First-principles data

With HSE06 on r2SCAN+rVV10 geometries, we obtain for a 3-layer stack of BN in Ab Ca Ab stacking (sites lettered from the bottom, anions in capitals, in an applied vertical field D/ε0, positive upward, atoms held fixed) (remark: not checked against measurements) a calculated band gap at 0 V/nm of 5.754 eV.